Q: What does PBEsol give for a 2-atom W cluster on Rh(111) (lowest flat-lying form)?
A: The shortest W-W distance within the cluster is 2.64 Å, the shortest distance to a surface Rh atom is 2.27 Å, the net Bader charge on the cluster is 1.13 e, the net Hirshfeld spin moment on the cluster is 0.0 μB and the adhesion energy against the free cluster frozen in this shape (positive if bound) is 11.01 eV.

Q: What does HSE06//r2SCAN+rVV10 give for the reaction O(surface) + H2S(g) → S(surface) + H2O(g) on clean monoclinic ZrO2(-111) surface after O-to-S exchange at 1.5 sites per nm² (periodic surface cell, 1.33 nm² in area) (remark: not checked against measurements)?
A: The mean reaction energy (from zero up to this coverage) is -0.47 eV and the mean reaction energy (from 0.8 per nm² up to this coverage) is -0.39 eV.

Task: estimate the transition-state theory on rev-vdW-DF2//r2SCAN+rVV10 result for the etch step *AlF + *F → AlF2(g) (the Al is an adatom, and takes F from the terrace) on Al(111) with a terrace F coverage of 0.9 nm⁻² (periodic surface cell, 1.10 nm² in area) (remark: not checked against measurements; the products lie above the transition state; the saddle may be that of another motion).
Answer: log10 of the rate constant of crossing the barrier in s⁻¹ (from the start of the path, 25 °C) 11.7, log10 of the rate constant of crossing the barrier in s⁻¹ (from the start of the path, 250 °C) 11.9 and log10 of the rate constant of crossing the barrier in s⁻¹ (from the start of the path, 600 °C) 12.1

Q: What does RPBE give for interstitial O at the asymmetric 52.2° grain boundary (3 -4 0)/(2 -11 10) (Σ75) in fcc Cu (site ranked 87 of 96 from the most stable by a learned potential, 1.04 solute atoms per nm²) (remark: not checked against measurements)?
A: The segregation energy from its most stable site in bulk Cu (negative if bound) is -0.19 eV.

Q: What does transition-state theory on r2SCAN+rVV10 give for an isolated Xe atom on a suspended pristine bilayer of hexagonal SiO2 (remark: not checked against measurements; rough, by a factor of ten or more; no tunnelling)?
A: The log10 of the rate of crossing the barrier through the sheet in s⁻¹ (per opening, from the gas at 1 bar, 25 °C) is -47.8, the log10 of the prefactor for crossing the barrier through the sheet in s⁻¹ (per opening, from the gas at 1 bar, 25 °C) is 5.1, the log10 of the rate of crossing the barrier through the sheet in s⁻¹ (per opening, from the gas at 1 bar, 400 °C) is -18.1 and the log10 of the prefactor for crossing the barrier through the sheet in s⁻¹ (per opening, from the gas at 1 bar, 400 °C) is 5.3.

Task: estimate the LAK result for substitutional N_O in the a-HfO2-based stack between TaN(001) electrodes, O excess 4.8 nm⁻² (in a-HfO2, 9.0 Å from the outermost atomic plane of the electrode at interface 1, coordinated by 3 Hf, 8.0×10¹³ cm⁻²) (remark: one site in one model).
Answer: charge state at the electrode's Fermi level -1 e, number of Bader electrons that the electrode gains from the defect -0.45 and Bader charge of the N atom -1.75 e

Q: What does HSE06 on r2SCAN geometries give for an O atom (bonded to 3 Ga; 2.32 Å from the defect) at interstitial H (charge +1; as a hydroxyl; nearest metals Ga at 2.3 Å, Ga at 2.4 Å, Ga at 2.5 Å, Ga at 2.7 Å and Ga at 3.1 Å) in amorphous Ga2O3 (remark: such values missed their lab check; a learned potential made the glass)?
A: The quadrupole coupling C_Q of ¹⁷O is 5.58 MHz.

Task: estimate the PBE0-D3(BJ)//ωB97X-D3(BJ) result for gaseous Ru(tBu-dad) (name: (1,4-di-tert-butyl-1,4-diazabutadiene)ruthenium) (remark: not checked against measurements; a ground state's spin is unsure).
Answer: vertical ionization energy 5.41 eV, adiabatic ionization energy 5.19 eV, vertical electron affinity 0.33 eV and adiabatic electron affinity 0.47 eV

Task: estimate the r2SCAN result for a substitutional zirconium impurity at the hafnium site (Zr_Hf) in monoclinic hafnium oxide (M_tot = 0 μ_B at q = 0, M_tot = 1 μ_B at q = -1) (remark: one charge would lose its carrier to a band; the host also self-traps holes; such energies were too low in their lab check).
Answer: vertical emission energy if radiative (hole capture at charge -1) 4.13 eV

Task: estimate the LAK on r2SCAN geometries result for a Ga atom (bonded to 4 O; 3.90 Å from the defect) at an O vacancy holding one H (charge +1; as H on metal; the missing O was bonded to 1 In and 2 Ga; nearest metals Ga at 1.8 Å, Ga at 1.8 Å, In at 2.2 Å, Zn at 3.4 Å and In at 3.4 Å) in amorphous InGaZnO4 of low density (5.53 g/cm³) (remark: such values missed their lab check; a learned potential made the glass).
Answer: quadrupole coupling C_Q of ⁷¹Ga 16.2 MHz

Task: estimate the r2SCAN+rVV10//rev-vdW-DF2 result for PF3 adsorbed on Si-terminated NiSi2(111) (remark: the same calculation in rev-vdW-DF2 missed its lab check).
Answer: adsorption energy (negative if bound) -0.34 eV and formation energy (against HF(g), PH3(g) and H2(g)) -1.74 eV

Q: What does r2SCAN+rVV10 give for a surface Si atom (bonded to H, 3 Co and 3 Si, and to Si of the adsorbate; 0.1 Å below the adsorbate-free surface's top heavy atom) beside reacted SiH2Cl2 (split into ClH2Si (on Co and Si) and Cl (on Co and Si)) on bare CoSi2(111), ending in a Si-Co-Si trilayer (coverage 0.91 per nm²) (remark: other products may be lower)?
A: The bond length Si-H is 1.62 Å, the shortest bond length Si-Co is 2.23 Å, the longest bond length Si-Co is 2.29 Å, the shortest bond length Si-Si is 2.52 Å, the longest bond length Si-Si is 2.60 Å and the bond length Si-Si (to the adsorbate) is 2.44 Å.

Q: What does CCSD(T)//ωB97X-D3(BJ) give for the gas-phase dissociation CrOF2 → CrOF + F (remark: not checked against measurements; some of this molecule's thresholds have a large triples correction)?
A: The bond dissociation energy at 0 K is 5.06 eV.

Task: estimate the HSE06 (partly with r2SCAN force constants) + T-matrix and Boltzmann transport result for a substitutional germanium impurity at the arsenic site (Ge_As) in zinc-blende aluminum arsenide (defect charge -1, concentration 1e20 cm⁻³, carrier-phonon scattering not included) (remark: the same calculation in r2SCAN missed its lab check on dopants that give free carriers; the defect's scattering is probably a little low; the change in the bonds probably reaches beyond the atoms calculated).
Answer: mean phonon-defect scattering rate (0.5 THz) 0.0014 ns⁻¹, mean phonon-defect scattering rate (1 THz) 0.025 ns⁻¹, mean phonon-defect scattering rate (1.5 THz) 0.14 ns⁻¹, mean phonon-defect scattering rate (2 THz) 0.69 ns⁻¹, mean phonon-defect scattering rate (3 THz) 18 ns⁻¹ and mean phonon-defect scattering rate (4 THz) 13 ns⁻¹

Q: What does r2SCAN+rVV10 with HSE06 band edges give for a substitutional phosphorus impurity at the gallium site (P_Ga) in zinc-blende gallium antimonide (remark: an unsure finite-size correction)?
A: The zero phonon line (hole capture at charge 0) is 0.51 eV.

Q: What does a collision-limit estimate on ωB97M(2)//PBE0-D3(BJ) give for the gas-phase reaction HfCp2(OH)2 → HfCp2(OH) + OH (remark: not checked against measurements)?
A: The log10 of an upper bound on the high-pressure rate constant in s⁻¹ (200 °C) is -33.0, the log10 of an upper bound on the high-pressure rate constant in s⁻¹ (300 °C) is -24.0 and the log10 of an upper bound on the high-pressure rate constant in s⁻¹ (400 °C) is -17.7.

Task: estimate the r2SCAN+rVV10//rev-vdW-DF2 result for PO on the Si-terminated (110) surface of Mo3Si (remark: the same calculation in rev-vdW-DF2 missed its lab check).
Answer: formation energy (against H2O(g), PH3(g) and H2(g)) -1.08 eV

Q: What does rev-vdW-DF2 on r2SCAN+rVV10 geometries give for the reaction Si-O + H2O → Si-OH + H-O of one molecule with one Si-O bond in SiO2 (amorphous, densified) (one representative site, d(Si–O) = 1.63 Å, ∠Si–O–Si = 131°, attacked Si bound to 4 O, leaving O to 2 Si) (remark: the same calculation in r2SCAN+rVV10 missed its lab check on reaction energies; the glass is a bond-switching model; the attacked bond doesn't fully break)?
A: The reaction energy (from the free gas and the empty glass, negative if favourable) is 0.80 eV.

Task: estimate the LDA result for TiO2 (rutile) ((111) film clamped to the lattice of SnO2, space group Cc, the ideal rutile cell's axes a ≤ b) (remark: the same calculation in PBEsol on the r2SCAN+rVV10 structure missed its lab check).
Answer: optical permittivity along a 6.45, optical permittivity along b 6.45 and optical permittivity along c 8.18

Task: estimate the RPBE result for Si2H6 on unpassivated, bare Mo(110) (associative (non-dissociative) adsorption at 0.89 nm⁻²) (remark: the same calculation in r2SCAN+rVV10 missed its lab check; partly dissociated, with a bond stretched by over 18%; at best metastable, as a reacted form is lower in r2SCAN+rVV10).
Answer: adsorption energy (negative if bound) -3.34 eV

Q: What does PBEsol give for α-PbO2-type TiO2 with 4 Sc and 4 Ta both substituting for Ti per 8 formula units (most favorable arrangement found, no external stress) (remark: the same calculation in r2SCAN+rVV10 missed its lab check; these methods wrongly put other TiO2 phases below rutile; the α-PbO2-type cell's phonons weren't tested)?
A: The energy relative to the rutile phase is -49.2 meV per formula unit.

Task: estimate the r2SCAN+rVV10 result for one Nb atom on defect-free freestanding single-layer 1H-MoSe2 (adsorption minimum, periodically repeated 81-atom sheet).
Answer: highest filled level relative to the vacuum (on the atom's side) -4.29 eV and lowest empty level relative to the vacuum (on the atom's side) -3.64 eV

Task: estimate the ωB97M-V//ωB97X-D3(BJ) result for the gas-phase dissociative electron attachment e⁻ + MoCl3(PMe3)2 → MoCl2(PMe3)2 + Cl⁻ (remark: not checked against measurements; a ground state's spin is unsure).
Answer: thermochemical threshold energy at 0 K 0.01 eV

Task: estimate the RPBE result for C_i at the Σ5 (310)[001] STGB of CsCl-type RhAl (area per solute atom of 0.84 nm²) (remark: not checked against measurements).
Answer: Rice-Wang change in the work of separation per solute atom (negative if embrittling) (solute left where the cleavage finds it) 0.15 eV

Q: What does r2SCAN-D4/SMD//B3LYP-D4 with 12 explicit outer waters give for the aqueous-phase ligand substitution [Pb(H2O)6]²⁺ + Cl⁻ → [PbCl(H2O)3]⁺ + 3 H2O (remark: the same calculation in ωB97M-V/SMD missed its lab check; the method's mean absolute error on like measurements is 1.9 log units)?
A: The log10 of the binding constant at 25 °C is 3.1.

Q: What does r2SCAN give for an In atom (bonded to 5 O; to 6 O without the defect; 2.66 Å from the defect) at an O vacancy (charge +2; the missing O was bonded to 4 In; nearest metals In at 2.4 Å, In at 2.4 Å, In at 2.5 Å, In at 2.7 Å and Zn at 3.0 Å) in amorphous indium zinc oxide with an atomic In:Zn ratio of 1:2 (remark: such values missed their lab check, which had only other elements; a learned potential made the glass; the structure isn't a minimum in HSE06)?
A: The quadrupole coupling C_Q of ¹¹⁵In is 253 MHz and the field-gradient asymmetry η is 0.50.

Task: estimate the r2SCAN-D4//ωB97X-D3(BJ) result for F atom loss from gaseous IF7 to form IF6 (remark: not checked against measurements).
Answer: bond dissociation energy at 0 K 1.42 eV

Q: What does B2GP-PLYP-D3(BJ)//ωB97X-D3(BJ) give for the gas-phase ion-pair formation e⁻ + Ru(EtCp)Me(CO) → Ru(EtCp)(CO)⁺ + CH3⁻ + e⁻ (remark: not checked against measurements)?
A: The thermochemical threshold energy at 0 K is 8.83 eV.

Task: estimate the harmonic transition-state theory on rev-vdW-DF2 result for I transfer from adsorbed Al(CH3CH(CH2)CH3)3I to the Al-terminated Al3Ti(110) surface to leave adsorbed Al(CH3CH(CH2)CH3)3 (remark: this method missed its lab check on barriers; no saddle was found on the path).
Answer: log10 of the forward rate constant in s⁻¹ (200 °C) 11.2, log10 of the forward rate constant in s⁻¹ (300 °C) 11.8, log10 of the forward rate constant in s⁻¹ (400 °C) 12.2 and log10 of the backward rate constant in s⁻¹ (300 °C, per site at unit coverages) 11.4

Task: estimate the ωB97M-V on a saddle from the learned potential OrbMol-v2 result for the gas-phase addition of CH3OH to MoO2I2 to form Mo(OHCH2O)(OH)I2 (remark: not checked against measurements; DFT didn't confirm this saddle).
Answer: transition-state electronic energy relative to the separated reactants (singlet path) 240.1 kJ/mol

Q: What does PBEsol + Boltzmann transport with a constant relaxation time give for Ni2Si2Y (I4/mmm, #139) (geometry optimized at the r²SCAN level) (remark: the same calculation in r2SCAN missed its lab check on Hall coefficients for a constant mean free path; the mean Hall coefficient's sign depends on the scattering that is assumed)?
A: The ordinary weak-field Hall coefficient at 295 K (negative if electron-like) (field along a) is 1.42 ×10⁻¹⁰ m³/C, the ordinary weak-field Hall coefficient at 295 K (negative if electron-like) (field along c) is -1.48 ×10⁻¹⁰ m³/C and the ordinary weak-field Hall coefficient at 295 K (negative if electron-like) (averaged over directions) is 0.455 ×10⁻¹⁰ m³/C.

Q: What does r2SCAN give for Cl at the Rh(111)/TaN(0001) coincidence interface with Ta-terminated WC-type TaN (1.00 nm² of interface per solute atom, surface cell ratio 16:13, relative rotation 13.9°, residual TaN strain 1.5% / 1.5%) (remark: not checked against measurements; an idealized interface, with no sites tried inside the TaN)?
A: The segregation energy from a substitutional site in bulk Rh (negative if bound) (most stable site) is -0.68 eV.